Computed values

CaFeAl9 (P63/mmc) by r2SCAN => interband imaginary permittivity ε″ at 3 eV 22, interband imaginary permittivity ε″ at 5 eV 5.9